Computed values

BiAlIrO6 (P-31c), at 600 K; r²SCAN; 3rd-order/2nd-order force ratio in percent for thermal displacements with classical statistics 20; four-phonon percentage of the total scattering rate of heat-carrying phonons 14; off-diagonal contribution to lattice thermal conductivity in percent 20
Ca2FP (Pmmn), at 600 K; r²SCAN; 3rd-order/2nd-order force ratio in percent for thermal displacements with classical statistics 27; four-phonon percentage of the total scattering rate of heat-carrying phonons 17; off-diagonal contribution to lattice thermal conductivity in percent 12